According to HSE06, Zr₅TaAsN₅ [No. 1] (far configuration) (remark: doubtful: it includes the strain energy of another functional's geometry) has an interaction energy of the pair (negative for attraction) of -1.499 eV. At the vdW-DF-cx level, Sr₃V₂AsO₇ [No. 8] (far configuration) (remark: doubtful: it includes the strain energy of another functional's geometry) shows an interaction energy of the pair (negative for attraction) of 0.149 eV.